First-principles data

Crystal, System, Method, Remark, Result
amorphous InGaZnO4 of low density (4.75 g/cm³), "Ga atom (neighbours O at 1.84, 1.84, 1.85 and 1.85 Å; nearest metal Ga at 2.88 Å; 5.58 Å from the defect) at an O vacancy (charge +1; the missing O was bonded to 1 In, 1 Ga and 2 Zn; nearest metals Zn at 2.1 Å, Ga at 2.2 Å, In at 2.4 Å, Zn at 2.9 Å and Zn at 2.9 Å)", HSE06 on r2SCAN geometries, a learned potential made the glass; this form is never the stable one in HSE06, N_s↑ − N_s↓ in the atom's PAW sphere 0.004 electrons; p-projected spin density integrated over the atomic PAW sphere 0.004 electrons; n_d↑ − n_d↓ in the atom's PAW sphere 0.001 electrons
amorphous oxide with a metal composition of In:Ga:Zn = 1:3:2, "O atom (neighbours Ga at 1.89 Å (which has 3 O), Ga at 1.91 Å (4 O), In at 2.18 Å (6 O), Zn at 2.45 Å (5 O); 3.21 Å from the defect) at an O vacancy holding one H (charge 0; as H on metal; the missing O was bonded to 3 Ga; nearest metals Ga at 1.9 Å, Ga at 1.9 Å, Ga at 2.0 Å, Ga at 3.3 Å and Ga at 3.3 Å)", LAK on r2SCAN geometries, a learned potential made the glass; it may ionize in a larger cell; this form is never the stable one in HSE06, N_s↑ − N_s↓ in the atom's PAW sphere 0.010 electrons; p-projected spin density integrated over the atomic PAW sphere 0.056 electrons